Relaxed structures from a DFT study of these cases:
- bulk polar (Pca21) ZrO2; stress-free
- bulk bcc W; stress-free
- a shorted capacitor of polar (Pca21) ZrO2 (001) between W(110) electrodes; 8 cation planes thick, bcc W strained to fit the film, abrupt single-domain model

They can include metastable forms, forms that only their symmetry keeps from distorting, and reference structures, such as a clean host or a free molecule. Many lattices were held, and may come from another functional. Learned potentials proposed many of the starting structures, and made any amorphous part.

A periodic stack of film and electrode (3 H, 99 O, 55 W and 48 Zr atoms), relaxed in r2SCAN+rVV10 with its third lattice vector free:
205
Lattice="5.2694 0 0 0 15.1772 0 0.859 -4.8144 32.0081" pbc="T T T"
O 3.369 6.06 0.644
O 3.453 0.991 0.745
O 0.728 6.625 0.696
O 0.797 11.652 0.749
O 0.814 1.533 0.754
O 3.404 11.126 0.822
O 4.008 3.592 1.095
O 1.357 4.035 1.066
O 3.962 8.632 1.153
O 1.332 9.082 1.186
O 4.05 13.7 1.182
O 1.431 14.124 1.171
Zr 0.096 2.605 2.438
Zr 2.721 5.008 2.41
Zr 2.763 -0.064 2.477
Zr 0.09 7.678 2.462
Zr 2.723 10.035 2.496
Zr 0.13 12.686 2.474
O 4.518 0.952 3.241
O 1.872 1.605 3.219
O 4.489 5.989 3.177
O 1.86 6.659 3.201
O 4.511 11.04 3.254
O 1.875 11.703 3.266
O 3.768 3.63 3.68
O 1.139 3.98 3.673
O 3.786 8.665 3.727
O 1.146 9.023 3.739
O 3.793 13.74 3.734
O 1.157 14.088 3.726
Zr 5.067 -0.086 5.019
Zr 2.425 2.615 4.994
Zr 5.05 4.977 4.982
Zr 2.416 7.668 5.016
Zr 5.059 10.038 5.035
Zr 2.43 12.74 5.029
O 3.294 0.929 5.744
O 0.665 1.613 5.744
O 3.292 5.977 5.731
O 0.646 6.664 5.73
O 3.291 11.038 5.756
O 0.659 11.73 5.763
O 4.007 3.61 6.259
O 1.368 3.99 6.253
O 3.997 8.659 6.277
O 1.367 9.036 6.283
O 4.006 13.731 6.285
O 1.371 14.109 6.283
Zr 5.38 2.617 7.546
Zr 2.742 4.971 7.544
Zr 2.745 -0.07 7.559
Zr 5.372 7.666 7.555
Zr 2.74 10.038 7.559
Zr 5.381 12.738 7.563
O 4.518 0.922 8.273
O 1.878 1.626 8.28
O 4.502 5.976 8.289
O 1.879 6.669 8.266
O 4.519 11.032 8.27
O 1.883 11.739 8.28
O 1.166 -1.065 8.825
O 3.794 3.607 8.828
O 1.16 3.991 8.821
O 3.798 8.664 8.815
O 1.162 9.037 8.82
O 3.801 13.731 8.828
Zr 5.05 -0.078 10.102
Zr 2.406 2.622 10.108
Zr 5.042 4.959 10.107
Zr 2.424 7.667 10.087
Zr 5.06 10.039 10.085
Zr 2.419 12.747 10.097
O 3.266 0.909 10.798
O 0.63 1.632 10.814
O 0.645 6.672 10.798
O 3.279 11.026 10.783
O 0.646 11.745 10.796
O 3.284 5.981 10.854
O 3.998 8.667 11.344
O 3.99 -1.456 11.377
O 1.354 -1.062 11.36
O 3.981 3.6 11.394
O 1.349 3.996 11.384
O 1.368 9.034 11.361
Zr 2.742 -0.076 12.637
Zr 5.36 7.658 12.6
Zr 2.754 10.056 12.604
Zr 5.397 12.736 12.63
Zr 5.37 2.596 12.666
Zr 2.741 4.958 12.671
O 4.518 0.876 13.325
O 1.899 1.647 13.323
O 4.553 11.006 13.297
O 1.924 11.769 13.287
O 4.521 5.968 13.376
O 1.84 6.662 13.381
O 3.82 -1.467 13.934
O 1.18 -1.058 13.902
O 1.166 4 13.939
O 3.791 8.66 13.88
O 1.149 9.032 13.904
O 3.805 3.58 13.96
Zr 2.386 7.737 15.132
Zr 5.009 -0.153 15.208
Zr 2.356 2.592 15.214
Zr 5.022 4.941 15.21
Zr 5.039 10.026 15.165
Zr 2.428 12.748 15.166
O 0.548 1.615 15.752
O 3.301 6.018 15.767
O 3.285 11.001 15.776
O 0.676 11.728 15.751
O 3.249 0.912 15.89
O 0.822 6.497 16.212
O 1.315 -1.094 16.414
O 3.94 8.607 16.409
O 3.828 3.701 16.52
O 1.203 3.908 16.492
O 1.323 9.014 16.48
O 3.946 -1.501 16.577
Zr 2.446 5.258 17.499
Zr 5.167 2.497 17.632
Zr 5.497 -2.569 17.671
Zr 2.806 10.075 17.66
Zr 2.624 -0.09 17.763
Zr 5.293 7.804 17.799
O 4.847 10.655 18.086
O 1.743 1.709 18.196
O 4.429 0.738 18.306
O 3.981 6.29 18.338
O 2.149 11.859 18.265
H 3.383 3.297 18.77
O 1.328 6.476 18.796
H 3.61 8.607 18.783
O 1.021 -1.037 18.924
H 3.914 -2.144 18.997
O 0.56 3.799 19.134
O 1.364 9.144 19.157
W 5.337 10.554 20.235
W 1.664 2.192 20.266
W 4.908 -1.904 20.445
W 4.407 0.837 20.363
W 4.062 3.64 20.372
W 3.694 6.374 20.449
W 2.564 11.898 20.399
W 1.245 5.092 20.523
W 3.181 9.131 20.481
W 2.068 -0.481 20.611
W 0.797 7.692 20.554
W 1.164 -2.645 22.597
W 3.552 -1.224 22.637
W 0.66 0.175 22.606
W 3.092 1.57 22.58
W 5.508 2.913 22.564
W 2.624 4.3 22.593
W 5.021 5.676 22.612
W 1.636 9.838 22.614
W 4.035 11.202 22.579
W 2.179 7.089 22.661
W 4.556 8.456 22.654
W 2.588 -3.287 24.807
W 4.989 -1.907 24.809
W 2.121 -0.53 24.795
W 4.533 0.857 24.796
W 1.679 2.225 24.763
W 4.084 3.607 24.776
W 1.206 4.994 24.796
W 3.585 6.371 24.844
W 0.696 7.749 24.847
W 3.087 9.152 24.838
W 5.459 10.501 24.832
W 4 -3.967 27.023
W 1.16 -2.581 27
W 3.566 -1.221 27.021
W 5.981 0.159 27.022
W 3.121 1.528 26.957
W 5.548 2.906 26.955
W 2.653 4.283 26.97
W 5.027 5.671 27.001
W 1.593 9.818 27.04
W 2.147 7.084 27.063
W 4.497 8.414 27.102
W 4.109 3.487 29.031
W 4.574 0.921 29.131
W 1.323 5 29.075
W 5.291 10.592 29.133
W 2.378 -3.252 29.209
W 4.953 -2.016 29.242
W 2.23 -0.383 29.186
W 1.652 2.213 29.214
W 2.961 9.213 29.194
W 3.753 6.203 29.278
W 6.003 7.542 29.282
O 1.51 -1.693 30.577
O 4.11 -0.593 30.598
O 1.461 3.723 30.738
O 4.434 9.501 30.698
O 4.032 4.614 30.776
O 1.689 8.626 30.797
Zr 5.886 0.222 31.919
Zr 3.227 2.924 31.921
Zr 3.294 -2.253 31.953
Zr 5.859 5.267 31.977
Zr 3.37 7.899 31.95
Zr 6.006 10.253 32

A periodic stack of film and electrode (3 H, 99 O, 55 W and 48 Zr atoms), relaxed in r2SCAN+rVV10 with its third lattice vector free:
205
Lattice="5.2694 0 0 0 15.1772 0 -1.9682 -7.5183 32.0975" pbc="T T T"
Zr 5.096 4.911 0.035
Zr 2.423 2.687 0.06
O 0.764 11.749 0.527
O 3.378 0.923 0.609
O 3.385 11.107 0.623
O 0.755 1.57 0.75
O 0.76 6.646 0.681
O 3.373 6.012 0.813
O 1.434 9.051 1.098
O 4.069 8.676 1.172
O 4.056 13.73 1.166
O 1.434 14.09 1.177
O 4.02 3.568 1.259
O 1.398 4.018 1.308
Zr 2.804 10.041 2.449
Zr 2.812 -0.058 2.47
Zr 0.174 7.643 2.471
Zr 0.188 12.722 2.451
Zr 0.181 2.604 2.562
Zr 2.816 4.977 2.595
O 4.591 11.013 3.118
O 1.944 11.74 3.14
O 4.581 0.892 3.188
O 1.967 1.632 3.215
O 4.601 5.963 3.243
O 1.94 6.685 3.219
O 3.858 8.662 3.717
O 1.229 9.052 3.693
O 3.873 13.707 3.709
O 1.235 14.107 3.715
O 3.891 3.585 3.805
O 1.249 3.985 3.82
Zr -0.148 -0.101 5.03
Zr 2.488 7.682 5.034
Zr -0.152 10.027 5.002
Zr 2.483 12.736 5.008
Zr 2.485 2.612 5.09
Zr -0.145 4.971 5.095
O 3.344 0.885 5.717
O 0.697 1.624 5.723
O 3.33 5.955 5.727
O 0.71 6.694 5.732
O 3.338 11.014 5.67
O 0.7 11.75 5.672
O 1.42 -1.07 6.272
O 4.048 3.59 6.336
O 1.415 3.989 6.343
O 4.058 8.656 6.273
O 1.417 9.063 6.264
O 4.051 13.701 6.272
Zr 2.812 -0.091 7.574
Zr 0.182 2.613 7.61
Zr 2.816 4.972 7.612
Zr 0.178 7.676 7.575
Zr 2.815 10.031 7.554
Zr 0.179 12.73 7.556
O 4.598 0.884 8.242
O 1.97 1.636 8.249
O 4.606 5.946 8.248
O 1.965 6.702 8.244
O 4.598 11.007 8.215
O 1.966 11.756 8.211
O 3.883 -1.473 8.819
O 1.244 -1.066 8.817
O 3.878 8.651 8.82
O 1.249 9.06 8.816
O 3.889 3.587 8.867
O 1.254 3.995 8.874
Zr -0.151 -0.086 10.11
Zr 2.481 2.623 10.145
Zr -0.156 4.964 10.144
Zr 2.479 7.672 10.112
Zr -0.157 10.023 10.097
Zr 2.48 12.734 10.094
O 3.321 11 10.746
O 0.685 11.763 10.736
O 3.322 0.878 10.757
O 0.687 1.649 10.773
O 3.315 5.932 10.765
O 0.681 6.711 10.751
O 4.037 -1.472 11.36
O 1.41 -1.062 11.355
O 4.038 3.579 11.408
O 1.402 4.003 11.421
O 4.04 8.645 11.362
O 1.4 9.06 11.36
Zr 0.173 -2.445 12.615
Zr 2.812 -0.081 12.638
Zr 0.175 7.664 12.642
Zr 2.811 10.018 12.628
Zr 0.193 2.618 12.681
Zr 2.828 4.977 12.679
O -0.635 0.847 13.245
O -0.626 5.897 13.248
O 1.997 6.744 13.233
O 1.961 11.764 13.25
O 2.003 1.676 13.271
O -0.668 10.993 13.255
O 3.891 -1.49 13.913
O 1.257 -1.063 13.885
O 3.881 8.633 13.902
O 1.246 9.074 13.907
O 3.921 3.566 13.954
O 1.287 4.022 13.991
Zr 2.452 -2.496 15.139
Zr -0.166 -0.125 15.138
Zr 2.476 2.642 15.214
Zr -0.167 4.973 15.211
Zr 2.43 7.719 15.161
Zr -0.193 10.04 15.16
O 3.351 0.878 15.718
O 0.691 1.654 15.711
O 3.275 5.936 15.663
O 0.654 6.744 15.666
O 3.256 10.943 15.732
O 0.634 -3.416 15.784
O 1.374 -1.162 16.428
O 3.956 -1.437 16.5
O 3.961 3.657 16.51
O 3.984 8.618 16.472
O 1.295 9.122 16.492
O 1.332 3.945 16.647
Zr 2.717 -0.091 17.647
Zr 0.026 2.48 17.639
Zr 2.783 5.132 17.631
Zr 0.109 -2.379 17.693
Zr 0.17 7.696 17.669
Zr 2.844 9.87 17.733
O -0.49 5.79 18.018
O 2.137 7.046 17.979
O 0.753 0.608 18.091
O 3.336 1.792 18.145
O -1.103 -3.884 18.191
O 1.511 -3.792 18.594
W 0.727 0.321 20.095
W 3.206 1.764 20.148
W -0.358 5.777 20.075
W 2.138 7.287 20.062
W -1.174 -3.77 20.239
W 1.34 -2.405 20.242
W 1.538 9.983 20.249
W 3.666 -1.031 20.275
W -0.802 8.636 20.252
W 0.26 3.117 20.405
W 2.601 4.471 20.39
W 0.237 -4.469 22.415
W 2.633 -3.11 22.42
W -0.212 -1.706 22.418
W 2.168 -0.33 22.397
W -0.712 1.023 22.435
W 1.674 2.373 22.449
W -1.218 3.797 22.444
W 1.175 5.222 22.422
W 3.571 6.573 22.39
W 0.691 7.91 22.367
W 3.082 9.307 22.4
W 1.675 -5.188 24.601
W -1.191 -3.799 24.615
W 1.212 -2.423 24.62
W 3.6 -1.044 24.6
W 0.717 0.34 24.622
W 3.108 1.715 24.619
W 0.224 3.114 24.626
W 2.609 4.505 24.615
W -0.279 5.874 24.589
W 2.135 7.263 24.582
W -0.728 8.633 24.597
W 3.119 -5.876 26.828
W 0.265 -4.502 26.82
W 2.635 -3.122 26.829
W -0.222 -1.743 26.8
W 2.153 -0.352 26.83
W -0.728 1.051 26.817
W 1.641 2.445 26.828
W -1.242 3.778 26.833
W 1.179 5.183 26.788
W 3.567 6.567 26.8
W 0.712 7.933 26.793
W -1.151 -3.869 28.876
W -1.585 -1.072 28.923
W 0.759 0.36 28.876
W -0.351 5.809 28.901
W 2.128 7.252 28.886
W 3.068 1.685 28.984
W 0.122 3.184 29.016
W -0.575 -6.697 29.076
W 1.637 -5.155 29.075
W 1.32 -2.446 29.11
W 2.447 4.55 29.064
H -1.114 4.423 29.993
O 2.886 -6.513 30.221
O 0.019 -0.977 30.284
H 1.661 3.506 30.319
H 0.471 -5.987 30.396
O 2.554 -1.514 30.491
O -0.791 1.973 30.537
O 1.582 -3.825 30.741
O 1.84 1.14 30.658
O 2.114 6.08 30.685
O -0.531 6.832 30.714
O -1.025 -3.821 30.895
Zr 3.121 2.535 32.042
Zr 0.583 5.323 31.986
Zr 0.569 0.091 32.069
Zr 3.188 7.569 32.051
